r2SCAN+rVV10 gives a single H adatom on bare wurtzite ZnO(10-10) (remark: may depend on the cell and k-mesh) a nearest O neighbor distance at the minimum-energy binding site of 0.97 Å, an adatom height at the lowest-energy site, relative to the outermost atom of the clean surface of 0.95 Å, a Bader charge q in the most favorable site of 0.58 e and an absolute Hirshfeld spin moment of the adatom at its most stable site of 0.01 μB. r2SCAN+rVV10 gives a single Ni adatom on bare MgO(100) a dTS(ad–O), shortest, lowest-barrier hop of 2.19 Å, a vertical distance above the clean surface's outermost atom at the saddle of the minimum-barrier hop of 1.77 Å, a Bader charge at the transition state of the lowest-barrier hop of -0.14 e and an adatom local spin magnetic moment, magnitude, by Hirshfeld analysis at the saddle of the minimum-barrier hop of 1.76 μB. r2SCAN+rVV10 predicts that an isolated Pd atom adsorbed on the bare (101) facet of anatase TiO2 has a nearest O neighbor distance at the minimum-energy binding site of 2.07 Å, an adatom height at the lowest-energy site, relative to the outermost atom of the clean surface of 0.35 Å, a Bader charge q in the most favorable site of 0.22 e and an absolute Hirshfeld spin moment of the adatom at its most stable site of 0.00 μB.